First-principles data

Y6AlSnC2 (Fm-3m) was studied in MACE-MPA-0 (machine-learned potential), where its longitudinal speed of sound in a polycrystal equals 5.681 km/s, its transverse speed of sound in a polycrystal equals 3.498 km/s and its elastic Debye temperature equals 402.7 K. Within PET-OMat-S (machine-learned potential), PdCu7 (Fm-3m) is found to have a longitudinal speed of sound in a polycrystal of 4.731 km/s, a transverse speed of sound in a polycrystal of 2.315 km/s and an elastic Debye temperature of 335.0 K. Within r2SCAN, rock-salt AgBr (Fm-3m) is found to have a longitudinal speed of sound in a polycrystal of 3.037 km/s, a transverse speed of sound in a polycrystal of 1.254 km/s and an elastic Debye temperature of 146.1 K. Measurements on it find a longitudinal speed of sound of 3.06 km/s (low temperature, LA phonon velocity near zone centre) and a Debye temperature of 150 K. Within PBEsol, Hf3TaRh4 (Cm) is found to have a longitudinal speed of sound in a polycrystal of 4.240 km/s, a transverse speed of sound in a polycrystal of 1.738 km/s and an elastic Debye temperature of 228.4 K. Sn2Ta3SbO12 (P1) was studied in PBEsol, where its longitudinal speed of sound in a polycrystal equals 5.069 km/s, its transverse speed of sound in a polycrystal equals 2.919 km/s and its elastic Debye temperature equals 411.7 K. Ca3InO (Pm-3m) was studied in SevenNet-0 (machine-learned potential), where its longitudinal speed of sound in a polycrystal equals 5.040 km/s, its transverse speed of sound in a polycrystal equals 2.890 km/s and its elastic Debye temperature equals 335.8 K. Within PET-OMat-S (machine-learned potential), TaVMoIr (F-43m) is found to have a longitudinal speed of sound in a polycrystal of 5.094 km/s, a transverse speed of sound in a polycrystal of 2.582 km/s and an elastic Debye temperature of 346.5 K. Within PBEsol, Cs2Rb2BeAsP (R3m) is found to have a longitudinal speed of sound in a polycrystal of 2.628 km/s, a transverse speed of sound in a polycrystal of 1.343 km/s and an elastic Debye temperature of 132.9 K. Within r2SCAN, Cd2Zn4TeSSe4 (P1) is found to have a longitudinal speed of sound in a polycrystal of 4.122 km/s, a transverse speed of sound in a polycrystal of 2.114 km/s and an elastic Debye temperature of 241.2 K. Within PBEsol, CaPdTe (F-43m) is found to have a longitudinal speed of sound in a polycrystal of 4.234 km/s, a transverse speed of sound in a polycrystal of 2.269 km/s and an elastic Debye temperature of 262.6 K. ScLaNi4 (F-43m) was studied in PET-OMat-S (machine-learned potential), where its longitudinal speed of sound in a polycrystal equals 4.659 km/s, its transverse speed of sound in a polycrystal equals 2.230 km/s and its elastic Debye temperature equals 301.7 K. Ti2RuRh (Fm-3m) was studied in PET-OMAD-S (machine-learned potential), where its longitudinal speed of sound in a polycrystal equals 5.603 km/s, its transverse speed of sound in a polycrystal equals 2.530 km/s and its elastic Debye temperature equals 350.1 K. Within SevenNet-l3i5 (machine-learned potential), Zr6AuGa (Pm-3) is found to have a longitudinal speed of sound in a polycrystal of 4.183 km/s, a transverse speed of sound in a polycrystal of 1.905 km/s and an elastic Debye temperature of 231.0 K. CaScZnGa (F-43m) was studied in MACE-MPA-0 (machine-learned potential), where its longitudinal speed of sound in a polycrystal equals 4.838 km/s, its transverse speed of sound in a polycrystal equals 2.879 km/s and its elastic Debye temperature equals 342.0 K. Within PBEsol, NbCo5 (Cmmm) is found to have a longitudinal speed of sound in a polycrystal of 6.355 km/s, a transverse speed of sound in a polycrystal of 3.416 km/s and an elastic Debye temperature of 506.5 K. SrLaIr4 (F-43m) was studied in PET-OMat-S (machine-learned potential), where its longitudinal speed of sound in a polycrystal equals 3.946 km/s, its transverse speed of sound in a polycrystal equals 1.915 km/s and its elastic Debye temperature equals 238.6 K. Sr6ZrO8 (Fm-3m) was studied in rigid-ion Morse (force field), where its longitudinal speed of sound in a polycrystal equals 5.174 km/s, its transverse speed of sound in a polycrystal equals 2.945 km/s and its elastic Debye temperature equals 373.8 K. HfAl7 (Fm-3m) was studied in PET-OMat-S (machine-learned potential), where its longitudinal speed of sound in a polycrystal equals 5.936 km/s, its transverse speed of sound in a polycrystal equals 3.101 km/s and its elastic Debye temperature equals 400.6 K. HfTi5Fe4Ni2 (I4/mmm) was studied in PBEsol, where its longitudinal speed of sound in a polycrystal equals 5.906 km/s, its transverse speed of sound in a polycrystal equals 2.866 km/s and its elastic Debye temperature equals 407.1 K. D03 Mg3La was studied in PBEsol, where its longitudinal speed of sound in a polycrystal equals 4.721 km/s, its transverse speed of sound in a polycrystal equals 2.834 km/s and its elastic Debye temperature equals 316.8 K. Within MEAM (force field), MnNi7 (Fm-3m) is found to have a longitudinal speed of sound in a polycrystal of 5.776 km/s, a transverse speed of sound in a polycrystal of 3.056 km/s and an elastic Debye temperature of 455.9 K. MgCdHg2S4 (Pm) was studied in SOGGA11, where its longitudinal speed of sound in a polycrystal equals 3.579 km/s, its transverse speed of sound in a polycrystal equals 1.892 km/s and its elastic Debye temperature equals 209.0 K. La3YRh4 (Cm) was studied in PBEsol, where its longitudinal speed of sound in a polycrystal equals 3.726 km/s, its transverse speed of sound in a polycrystal equals 1.606 km/s and its elastic Debye temperature equals 192.7 K. Within PET-OMat-S+D3(BJ) (machine-learned potential), Be4SO7 (F-43m) is found to have a longitudinal speed of sound in a polycrystal of 11.02 km/s, a transverse speed of sound in a polycrystal of 6.704 km/s and an elastic Debye temperature of 1107 K.